DFT results

When Mg2CdS3 (Fdd2) is calculated with r2SCAN with HSE06 band edges, the p type limit above valence band is 0.40 eV and the n type limit below conduction band is -0.24 eV.

When Sr6ScAl(BO3)6 (R-3) is calculated with r2SCAN with HSE06 band edges (remark: only lower bounds), the p type limit above valence band is 1.00 eV and the n type limit below conduction band is 1.68 eV.

We ran r2SCAN+rVV10 with HSE06 band edges on ordered GaSb0.25As0.75 (P-43m) and found that its p type limit above valence band is -0.85 eV and its n type limit below conduction band is -0.53 eV.

We ran r2SCAN with HSE06 band edges on Y3GaS6 (Cmc2_1) and found that its p type limit above valence band is 0.42 eV and its n type limit below conduction band is 0.36 eV.

When Sb2S6O21 (P-1) is calculated with r2SCAN+rVV10 with HSE06 band edges (remark: only lower bounds), the p type limit above valence band is 1.22 eV.

We ran r2SCAN+rVV10 with HSE06 band edges on KLaTe2 (R-3m) and found that its p type limit above valence band is 0.29 eV and its n type limit below conduction band is -0.40 eV.

When KNaSmTaO5 (P4/nmm) is calculated with r2SCAN with HSE06 band edges (remark: only lower bounds), the p type limit above valence band is 1.19 eV and the n type limit below conduction band is 0.25 eV.

When Bi4Ta2O11 (P-1) is calculated with r2SCAN with HSE06 band edges, the p type limit above valence band is 1.18 eV.

When ordered Mg0.8Cd0.2S (I-4m2) is calculated with r2SCAN with HSE06 band edges, the p type limit above valence band is 0.35 eV and the n type limit below conduction band is -0.09 eV.

We ran r2SCAN with HSE06 band edges on Sc4C3 (I-43d) and found that its p type limit above valence band is -0.53 eV and its n type limit below conduction band is -0.29 eV.

When half-Heusler ZrRhSb is calculated with r2SCAN with HSE06 band edges, the p type limit above valence band is -0.50 eV and the n type limit below conduction band is -0.26 eV.

We ran r2SCAN with HSE06 band edges on Ca2(Se2O5)(SeO3) (P-1) and found that its p type limit above valence band is 0.99 eV and its n type limit below conduction band is 1.59 eV.